When a free-standing (001) film of 6 cation layers cut from non-polar orthorhombic (Pbcn) HfO2 (indexed on a 4.9 × 5.7 × 5.2 Å cell, bare) is calculated with r²SCAN+rVV10 (remark: not checked against measurements), the surface stress σs parallel to the 4.90 Å side of the cell (+ tensile, − compressive) is 1.12 N/m, the τ⊥ (surface stress normal to the 4.90 Å cell edge, tension positive) is -1.14 N/m and the absolute in-plane shear surface stress parallel to the 4.90 Å cell edge is 0.01 N/m.

We ran r²SCAN on r²SCAN+rVV10 geometries on an N atom (bonded to 2 H and N) of intact adsorbed N2H4 on bare NiAl(110) (coverage 1.08 per nm²) and found that its ground-state q_Bader(N) is -0.75 e, its Bader charge on N in the core-hole state, including the charge of the hole is -0.96 e and its number of electrons gained by the adsorbate on core-hole formation from Bader analysis, which overestimates the charge transfer is 0.49.

When an In atom (bonded to 5 O; 3.85 Å from the defect) at interstitial H (charge +1; as a hydroxyl; nearest metals In at 2.4 Å, In at 2.6 Å, In at 2.7 Å, In at 2.7 Å and Ga at 2.9 Å) in amorphous In-Ga-O with In:Ga = 2:1 is calculated with LAK on r²SCAN geometries (remark: such values missed their lab check, which had only other elements; a learned potential made the glass), the C_Q (e²qQ/h) of ¹¹⁵In is -272 MHz.

When N on Se's site beside N on Se's site in the same plane in free-standing monolayer 2H-WSe2 is calculated with rev-vdW-DF2 (remark: a lower bound, as the guest's own compounds aren't counted; not checked against measurements), the formation energy of the neutral defect under W-rich conditions, with μ_N referenced to N2 gas is 0.30 eV and the formation energy of the neutral defect under Se-rich conditions, with μ_N referenced to N2 gas is 1.78 eV.

We ran PBEsol on rescaled r²SCAN geometries (VASP) on P on As's site at the coherent twin boundary on (111) in BAs (F-43m) (a rotation twin, charge 0, relative to its site in the bulk) (remark: not checked against measurements) and found that its relative energy of the site with local hexagonal stacking 1.1 Å from the fault midplane on the cation-face side is 0.035 eV, its relative energy of the site in a cubic-stacked layer 1.7 Å from the fault centre towards the anion-terminated face is 0.000 eV and its segregation energy in a cubic-stacked layer 3.8 Å from the fault centre towards the cation face is -0.001 eV.

We ran r²SCAN+rVV10 on the reaction SiHCl3(g) → SiHCl2* + Cl* (dissociative adsorption) at the two atoms of one dimer (bare Si and bare Si) on H-precovered Si(001)-(2×1), reaction site excepted, with one As atom as the nearest non-bonded top-layer neighbour of like type (no H on As, 2.36 nm² cell) and found that its Si-Si internuclear distance across the new bond in the optimized product structure is 2.34 angstrom and its Cl-Si internuclear distance across the new bond in the optimized product structure is 2.08 angstrom.

We ran r2SCAN on tetragonal tantalum trialuminide (TaAl3) (I4/mmm) (D022 structure, in tension along [001], other stresses relaxed) (remark: past the first instability in r2SCAN) and found that its shortest interatomic distance d(Ta–Al) at the highest stress for pairs that were neighbours before straining is 2.66 angstrom, its max. Ta-Al interatomic distance at max. stress (zero-strain neighbor list) is 3.25 angstrom, its shortest Al–Al bond length at peak stress among bonds present in the unstrained crystal is 2.66 angstrom and its length of the longest original Al–Al bond at the stress maximum is 3.25 angstrom.

When the F + Bi system (two neutral atoms in free space) (lowest electronic state found, head-on collision, by centre-of-mass energy) is calculated with scalar-relativistic CCSD(T) (remark: not checked against measurements; lacks spin-orbit coupling, which matters here), the internuclear separation at closest approach for E = 1 eV is 1.565 angstrom, the internuclear separation at closest approach for E = 3 eV is 1.511 angstrom, the internuclear separation at closest approach for E = 10 eV is 1.390 angstrom, the internuclear separation at closest approach for E = 30 eV is 1.220 angstrom and the internuclear separation at closest approach for E = 100 eV is 0.988 angstrom.

When an F atom (bonded to Ta, and to Al of the surface) of intact adsorbed TaF5 on RuAl(110) (clean surface) (coverage 1.00 per nm²) is calculated with PBEsol ΔSCF on r²SCAN+rVV10 geometries (remark: its lab check passed, but had no case like this), the F 1s binding energy (referenced to the Fermi level, calibrated to one measured line) is 684.74 eV.

When the gas-phase reaction BH2Br → BBr + H2 is calculated with r²SCAN+rVV10//PBE0-D3(BJ) (remark: the same calculation in ωB97M-V missed its lab check on main-group barriers), the Eyring activation enthalpy at 298 K (single step) is 360.6 kJ mol⁻¹.

We ran HSE06 on oxygen vacancy (V_O) close to the interface between amorphous HfO2 and amorphous InGa3Zn2O8 (2.0 Å into the amorphous HfO2 from interface 1, total charge +2, reaction: H in the O vacancy + H on a nearby anion → the vacancy + H2) (remark: one path at one site in one model; not checked against measurements) and found that its barrier for the forward reaction is 0.84 eV, its backward barrier is 0.61 eV and its reaction energy is 0.23 eV.

When the gas-phase dissociative electron attachment e⁻ + MoO(OEt) → Mo(OEt) + O⁻ is calculated with ωB97M-V//ωB97X-D3(BJ) (remark: not checked against measurements; unsure, as CCSD(T) disagrees), the 0 K thermochemical threshold energy is 5.16 eV.

We ran r2SCAN on H_i in a-In-Ga-Zn-O (In:Ga:Zn = 5:1:3) (mean over sites) (remark: a learned potential made the glass; not checked against measurements; leaves out levels buried in the valence band, so may be too shallow; some of its traps are shallow in r2SCAN, and may ionise in a larger cell) and found that its filled Kohn-Sham defect level relative to the conduction band minimum (charge -1, as a hydroxyl beside two trapped electrons) is -0.05 eV.

When an O atom (bonded to C, and to Zr of the surface) of intact adsorbed Mo(CO)6 on hydroxylated monoclinic ZrO2(-111), with 4.5 bridging OH per nm² (coverage 0.75 per nm²) is calculated with r²SCAN on r²SCAN+rVV10 geometries, the ground-state q_Bader(O) is -1.19 e, the Bader charge on O in the core-hole state, including the charge of the hole is -0.73 e and the number of electrons gained by the adsorbate on core-hole formation from Bader analysis, which overestimates the charge transfer is 0.07.

We ran r²SCAN-D4//ωB97X-D3(BJ) on the gas-phase DI process e⁻ + TiF2(NH2) → 2e⁻ + TiF2⁺ + NH2 (remark: not checked against measurements) and found that its 0 K thermochemical threshold energy is 11.97 eV.

When Ni(CH3N(CH2)CH2CH2N(CH3)CH3)* → Ni* + CH3N(CH2)CH2CH2N(CH3)CH3* on Ni/Si-terminated NiSi(111) is calculated with harmonic transition-state theory on rev-vdW-DF2 (remark: this method missed its lab check on barriers; the surface itself rearranges), the base-10 logarithm of the forward reaction rate constant in s⁻¹ at 200 °C is 3.6, the base-10 logarithm of the forward reaction rate constant in s⁻¹ at 300 °C is 5.1 and the base-10 logarithm of the forward reaction rate constant in s⁻¹ at 400 °C is 6.3.